Computed values

Compound & Symmetry & System & Functional & Remark & ω$_{max}$(Γ) [cm^-1] \\
\hline
NiAs-type MgTe & P6$_3$/mmc & - & PBEsol & without LO-TO splitting & 306 \\
orthorhombic Cs$_3$VO$_2$S$_2$ & Imm2 & - & PET-OMat-S (machine-learned potential) & without LO-TO splitting & 828 \\
orthorhombic CsKLi$_4$AsP & Pmm2 & with the lattice vectors of CsRbLi$_4$AsP & HSE06 & without LO-TO splitting & 455 \\
orthorhombic ordered PtSe$_{0.5}$S$_{0.5}$ & Fmmm & -2.25% [100] uniaxial strain, lateral dimensions fixed & r2SCAN & without LO-TO splitting & 408 \\